Computed values

formula & space group & system & functional & remark & result \\
\hline
BaSr$_2$Ti$_3$O$_9$ & Cmmm, #65 & biaxial ε$_∥$ = +1%, (001) plane & PBEsol & - & strain energy E$_s$ 2.504 meV atom⁻¹; average in-plane stress (tensile positive) 3.582 GPa \\
HfSnS$_2$Se$_2$ & - & freestanding sheet, +1% in-plane uniaxial strain perpendicular to the shortest lattice vector & PBEsol & - & strain energy E$_s$ 0.688 meV atom⁻¹; σ$_{2D}$ (uniaxial, tensile positive) 0.590 N/m \\
Sn$_2$PbSi & Pmm2, #25 & biaxial ε$_∥$ = -1.5%, (001) plane & LDA & - & strain energy E$_s$ 3.594 meV atom⁻¹; average in-plane stress (tensile positive) -1.307 GPa \\
WRuO$_4$ & Cmmm, #65 & +2% equibiaxial strain in (010), other strain components zero & PET-MAD-S 1.6 (machine-learned potential) & - & strain energy E$_s$ 15.59 meV atom⁻¹; average in-plane stress (tensile positive) 10.93 GPa \\
Al$_3$AsSb$_2$ & P3m1, #156 & biaxial ε$_∥$ = -3%, (10-10) plane & PET-OMAD-S (machine-learned potential) & - & strain energy E$_s$ 16.83 meV atom⁻¹; average in-plane stress (tensile positive) -3.363 GPa \\
La$_5$YO$_9$ & P3m1, #156 & biaxial ε$_∥$ = +1.5%, (11-20) plane & PBE & - & strain energy E$_s$ 3.017 meV atom⁻¹; average in-plane stress (tensile positive) 2.013 GPa \\
t-hafnium dioxide & - & +1% uniaxial deformation along [001] & PBE & - & strain energy E$_s$ 0.652 meV atom⁻¹; σ (uniaxial, tension positive) 2.581 GPa \\
orthorhombic tridymite (silicon(IV) oxide) & C222$_1$, #20 & biaxial ε$_∥$ = -2.4%, (100) plane & non-SCC DFTB (tight binding) & - & strain energy E$_s$ 4.846 meV atom⁻¹; average in-plane stress (tensile positive) -2.416 GPa \\
ordered W$_{0.5}$Mo$_{0.5}$O$_3$ & I4/mmm, #139 & biaxial ε$_∥$ = +1.5%, (100) plane & PBEsol & - & strain energy E$_s$ 6.380 meV atom⁻¹; average in-plane stress (tensile positive) 5.235 GPa \\
PtSn$_4$ & Ccce, #68 & biaxial ε$_∥$ = -1%, (001) plane & MACE-MPA-0 (machine-learned potential) & - & strain energy E$_s$ 1.614 meV atom⁻¹; average in-plane stress (tensile positive) -1.072 GPa \\
AgIn3 & I4/mmm & +2% biaxial strain in the (001) plane & MACE-MPA-0 (machine-learned potential) & - & strain energy E$_s$ 2.112 meV atom⁻¹; average in-plane stress (tensile positive) 0.655 GPa \\
SnGe$_2$N$_4$ & Imma, #74 & biaxial ε$_∥$ = +0.75%, (001) plane & PET-MAD-S 1.6 (machine-learned potential) & - & strain energy E$_s$ 1.351 meV atom⁻¹; average in-plane stress (tensile positive) 2.610 GPa \\
TaV2MoO6 & R3 & -1% uniaxial strain along [0001] & CHGNet 0.3.0 (machine-learned potential) & doubtful: it relaxed to a cell whose proportions differ from the given one's by over 8% & strain energy E$_s$ 0.250 meV atom⁻¹; σ (uniaxial, tension positive) -0.648 GPa \\
C54-titanium disilicide & - & +0.75% uniaxial deformation along [010] & SevenNet-0 (machine-learned potential) & - & strain energy E$_s$ 0.324 meV atom⁻¹; σ (uniaxial, tension positive) 0.985 GPa \\
titanium(IV) oxide & Fd-3m, #227 & biaxial ε$_∥$ = +2.25%, (001) plane & Buckingham (force field) & - & strain energy E$_s$ 2.240 meV atom⁻¹; average in-plane stress (tensile positive) 0.633 GPa \\
Hf$_2$Zr$_2$TiN$_5$ & R-3m, #166 & biaxial ε$_∥$ = -1%, (0001) plane & SevenNet-l3i5 (machine-learned potential) & - & strain energy E$_s$ 3.019 meV atom⁻¹; average in-plane stress (tensile positive) -4.217 GPa \\
VN & P63/mmc & +0.5% biaxial strain in the (0001) plane & PET-OMat-S (machine-learned potential) & - & strain energy E$_s$ 0.868 meV atom⁻¹; average in-plane stress (tensile positive) 3.182 GPa \\
CdGeSb₂Te₅ & P3m1, no. 156 & +2% (0001) biaxial strain & rev-vdW-DF2 & - & strain energy E$_s$ 4.915 meV atom⁻¹; average in-plane stress (tensile positive) 1.281 GPa \\
ordered CoSi$_{0.25}$Ge$_{0.75}$ & R3, #146 & biaxial ε$_∥$ = -1%, (0001) plane & MACE-MPA-0 (machine-learned potential) & - & strain energy E$_s$ 2.812 meV atom⁻¹; average in-plane stress (tensile positive) -3.837 GPa \\
AgCu$_7$O$_4$ & R-3m, #166 & -3% uniaxial deformation along [1-100] & PBE & - & strain energy E$_s$ 0.873 meV atom⁻¹; σ (uniaxial, tension positive) -0.624 GPa \\
Al5P2As3 & I-4m2 & +2% uniaxial strain along [100], other dimensions held & PBEsol & - & strain energy E$_s$ 3.689 meV atom⁻¹; σ (uniaxial, tension positive) 2.726 GPa \\
AlInGa₂O₆ & P3̄m1, trigonal & -1% (0001) biaxial strain & PBEsol & - & strain energy E$_s$ 2.833 meV atom⁻¹; average in-plane stress (tensile positive) -4.070 GPa \\
ScGaB2N4 & Amm2 & +0.5% uniaxial strain along [010] & PBEsol & - & strain energy E$_s$ 0.204 meV atom⁻¹; σ (uniaxial, tension positive) 1.681 GPa \\
TiTaC2 & Pmmn & +2.4% uniaxial strain along [100] & MACE-MPA-0 (machine-learned potential) & - & strain energy E$_s$ 9.247 meV atom⁻¹; σ (uniaxial, tension positive) 11.46 GPa \\